Q: What does ωB97X-D3(BJ) give for gaseous InMe2(dmp) (name: (3-dimethylaminopropyl)dimethylindium (DADI))?
A: The largest C-In-N angle is 102 degrees.